DFT results

Within HSE06 on r2SCAN geometries, rutile GeO2 (P42/mnm) with Nb on 6.25% of the Ge sites (2.2×10²¹ cm⁻³) (periodic array of neutral dopants, at the undoped r2SCAN lattice, no spin-orbit coupling) (remark: not checked against measurements) is found to have a mean energy of the second-lowest minority-spin Nb d level in the conduction band (above the valence band edge) of 6.11 eV, a bottom of the second-lowest minority-spin Nb d level in the conduction band (above the valence band edge) of 6.08 eV, a top of the second-lowest minority-spin Nb d level in the conduction band (above the valence band edge) of 6.14 eV, a filling of the second-lowest minority-spin Nb d level in the conduction band of 0.0 % and a share on Nb of the second-lowest minority-spin Nb d level in the conduction band of 82 %.